compound; functional; C33 [GPa]; C44 [GPa]; C66 [GPa]
orthorhombic perovskite scandium orthoaluminate; revPBE; 364; 106; 140